When KP5 in Pmc21 is calculated with HSE06, the calculated band-gap energy is 1.95 eV. When Sc2CoNi in P4/mmm is calculated with r²SCAN, the scandium 3d density of states at the Fermi energy per eV per scandium atom is 0.37, the cobalt 3d density of states at the Fermi energy per eV per cobalt atom is 0.14 and the nickel 3d density of states at the Fermi energy per eV per nickel atom is 0.30.